First-principles data

crystal & symmetry & method & remark & result \\
\hline
hexagonal YHSe & P-6m2 & r2SCAN meta-GGA & - & phonon cut-off frequency ν_max 1191 cm⁻¹; frequency of the highest longitudinal optical (LO) mode at the Γ point 1191 cm⁻¹; mean vibrational frequency 440 cm⁻¹; ΘD from the first moment of the phonon DOS 844 K; largest phonon band gap 522 cm⁻¹; ZPVE 81.8 meV atom⁻¹ \\
triclinic Pt2VS6 & P-1 & r²SCAN+rVV10 & may be too low, without LO-TO splitting & phonon cut-off frequency ν_max 409 cm⁻¹ \\
Ba2Lu2O5 & Ima2 & r2SCAN meta-GGA & - & phonon cut-off frequency ν_max 665 cm⁻¹; frequency of the highest longitudinal optical (LO) mode at the Γ point 658 cm⁻¹; mean vibrational frequency 249 cm⁻¹; ΘD from the first moment of the phonon DOS 477 K; largest phonon band gap 41 cm⁻¹; ZPVE 46.2 meV atom⁻¹ \\
InGa2Sb3 & Cc & r²SCAN+rVV10 & - & phonon cut-off frequency ν_max 226 cm⁻¹; frequency of the highest longitudinal optical (LO) mode at the Γ point 226 cm⁻¹; mean vibrational frequency 137 cm⁻¹; ΘD from the first moment of the phonon DOS 263 K; largest phonon band gap 7 cm⁻¹; ZPVE 25.5 meV atom⁻¹ \\
tetragonal ScCoC2 & P4/nmm & r2SCAN meta-GGA & - & phonon cut-off frequency ν_max 1202 cm⁻¹; mean vibrational frequency 423 cm⁻¹; ΘD from the first moment of the phonon DOS 811 K; largest phonon band gap 503 cm⁻¹; ZPVE 78.6 meV atom⁻¹; specific isochoric heat capacity cv at T = 298 K 0.560 J g⁻¹ K⁻¹ \\
Y2MnF8 & C2/m & r²SCAN+U & - & phonon cut-off frequency ν_max 521 cm⁻¹; frequency of the highest longitudinal optical (LO) mode at the Γ point 521 cm⁻¹; mean vibrational frequency 266 cm⁻¹; ΘD from the first moment of the phonon DOS 510 K; largest phonon band gap 0 cm⁻¹; ZPVE 49.4 meV atom⁻¹ \\
trigonal K2PdF6 (potassium hexafluoropalladate(IV)) & P-3m1 & r2SCAN meta-GGA & - & phonon cut-off frequency ν_max 634 cm⁻¹; frequency of the highest longitudinal optical (LO) mode at the Γ point 634 cm⁻¹; mean vibrational frequency 257 cm⁻¹; ΘD from the first moment of the phonon DOS 493 K; largest phonon band gap 229 cm⁻¹; ZPVE 47.8 meV atom⁻¹ \\
cubic Ni3MnS4 & P-43m & r2SCAN meta-GGA & - & phonon cut-off frequency ν_max 417 cm⁻¹; mean vibrational frequency 244 cm⁻¹; ΘD from the first moment of the phonon DOS 468 K; largest phonon band gap 69 cm⁻¹; ZPVE 45.4 meV atom⁻¹; specific isochoric heat capacity cv at T = 298 K 0.487 J g⁻¹ K⁻¹ \\